Calculated properties

Crystal & Space group & Case & Theory & Result \\
\hline
Ta$_{2}$Rh$_{3}$ & Fdd2 & (010) surface, 13.1 Å thin film & r2SCAN+SOC & density of states within about 0.2 eV of the Fermi level 0.842 states/eV per atom \\
MoIr$_{2}$Al & P4/mmm & (110) surface, 6.0 Å thin film & WC & density of states within about 0.2 eV of the Fermi level 0.961 states/eV per atom \\
W$_{5}$Mo$_{4}$ & - & thin film exposing the (100) face, around 9 angstroms thick, outermost tungsten swapped out for cobalt & PBEsol & density of states within about 0.2 eV of the Fermi level 0.961 states/eV per atom \\
SrRuGe$_{3}$ & P6$_{3}$/mmc & (10$\bar{1}$0) surface, 10.6 Å thin film & HSE06 & density of states within about 0.2 eV of the Fermi level 0.459 states/eV per atom \\
RuSn4 & Ccce & (010) surface, 11.8 Å film & PBEsol & density of states within about 0.2 eV of the Fermi level 0.699 states/eV per atom \\
BaSrPt & P3m1 & (11-20) surface, 6.6 Å film & r²SCAN & density of states within about 0.2 eV of the Fermi level 0.396 states/eV per atom \\
PtBi2Se & R-3m & (11-20) surface, 7.9 Å film & r²SCAN & density of states within about 0.2 eV of the Fermi level 0.528 states/eV per atom \\
Y$_{3}$CoTe & P2$_{1}$/m & - & HSE03 & density of states within about 0.2 eV of the Fermi level 0.585 states/eV per atom \\
Rh$_{2}$Co$_{3}$Ni & P3m1 & (11$\bar{2}$0) surface, 6.4 Å thin film & HSE06 & density of states within about 0.2 eV of the Fermi level 0.239 states/eV per atom; spin polarisation near the Fermi level -15.95 %; largest spin moment on one atom 2.252 μB \\
Y$_{5}$InSe$_{4}$ & I4/m & - & HSE06 & density of states within about 0.2 eV of the Fermi level 0.301 states/eV per atom \\
Hf$_{4}$GaSnN$_{2}$ & P$\bar{6}$m2 & (11$\bar{2}$0) surface, 6.4 Å thin film & PBEsol & density of states within about 0.2 eV of the Fermi level 0.568 states/eV per atom \\
Zr$_{2}$ZnIn & Pmmm & (110) surface, 5.0 Å thin film & PBEsol & density of states within about 0.2 eV of the Fermi level 1.229 states/eV per atom \\
HfAgZn & - & thin film exposing the (10$\bar{1}$0) face, approximately 13 Å thick, indexed in the unit cell of the ordered structure & optB88-vdW & density of states within about 0.2 eV of the Fermi level 0.767 states/eV per atom \\
MgScHf & - & thin film exposing the (100) face, film thickness ~8 Å & rev-vdW-DF2 & density of states within about 0.2 eV of the Fermi level 1.288 states/eV per atom \\
Nb$_{5}$S$_{2}$ & I4/mmm & (110) surface, 4.7 Å thin film & HSE06 & density of states within about 0.2 eV of the Fermi level 0.605 states/eV per atom \\
HfRhCuZn & F$\bar{4}$3m & (110) surface, 10.9 Å thin film & SOGGA & density of states within about 0.2 eV of the Fermi level 0.695 states/eV per atom \\